DFT results

compound & symmetry & case & theory & remark & E_f [eV] \\
\hline
Al2InIr3 & P4/mmm & neutral Ir vacancy (VIr) (8-fold site), 24-atom cell, chemical potentials of the pure elements & DFT (LDA) & doubtful: it includes the strain energy of another functional's geometry & 1.92 \\
Sr2Ir3CuGa4 & P-4m2 & neutral B interstitial, 30-atom cell, from the pure elements & DFT-PBEsol & - & 0.67 \\
CsMg2RbSb2 & P4mm & neutral Mg vacancy (VMg), 24-atom cell, chemical potentials of the pure elements & DFT (LDA) & doubtful: it includes the strain energy of another functional's geometry & 2.57 \\
Bi2Cs2MgSr & P-4m2 & neutral Bi self-interstitial (Bi_i), 24-atom cell, chemical potentials of the pure elements & DFT-HSE06 & doubtful: it includes the strain energy of another functional's geometry & 0.73 \\
Hf6In2Pt & P-62m & neutral Hf on the In site (HfIn), 27-atom cell, chemical potentials of the pure elements & MS0 & doubtful: it includes the strain energy of another functional's geometry & 0.74 \\
AsGa4N2P & Cm & neutral As self-interstitial (As_i), 32-atom cell, chemical potentials of the pure elements & r2SCAN+SOC & doubtful: it includes the strain energy of another functional's geometry & 2.80 \\
Au2Cu3InSn6 & R-3 & neutral In on the Au site (InAu), 24-atom cell, chemical potentials of the pure elements & rev-vdW-DF2 & doubtful: it includes the strain energy of another functional's geometry & 0.90 \\
InGa5Sb6 & R3 & neutral Ga vacancy (site 2 of 3), 24-atom cell, from the pure elements & SCAN+rVV10 & doubtful: it includes the strain energy of another functional's geometry & 2.08 \\
F2K3NaO6P2 & P-3m1 & neutral Na on the K site (NaK) (6-fold site), 42-atom cell, chemical potentials of the pure elements & SevenNet-l3i5 (machine-learned potential) & - & 0.54 \\
GeSiTiZr & Pm & neutral Zr on the Ti site (ZrTi) (7-fold site), 32-atom cell, chemical potentials of the pure elements & PET-MAD-S 1.6 (machine-learned potential) & - & -0.41 \\
Cd4Hg3Te7 & P1 & neutral Hg vacancy (VHg) (site 3 of 3), 28-atom cell, chemical potentials of the pure elements & DFT-r2SCAN & - & 1.89 \\
AlAsCa2Ge & P-1 & neutral Ca vacancy (VCa) (8-fold site), 30-atom cell, chemical potentials of the pure elements & DFT-HSE06 & doubtful: it includes the strain energy of another functional's geometry & 3.39 \\
SbSBr & Pnma & neutral Sb-on-S antisite, 24-atom cell, from the pure elements & r2SCAN+D3(BJ)-ATM & doubtful: it includes the strain energy of another functional's geometry & 2.13 \\
Al4LaPd2Ru & R-3m & neutral La vacancy (VLa), 32-atom cell, chemical potentials of the pure elements & DFT-HSE06 & doubtful: it includes the strain energy of another functional's geometry & 3.75 \\
La3ScSe8Sr3 & R-3m & neutral La vacancy (VLa), 30-atom cell, chemical potentials of the pure elements & PET-OMAD-S (machine-learned potential) & - & 2.77 \\
Mo4S2Se3Te3 & P1 & neutral Mo vacancy (next to 2 S, 1 Se and 3 Te), 24-atom cell, from the pure elements & rVV10 & doubtful: it relaxed to a cell whose proportions differ from the given one's by over 8% & 3.34 \\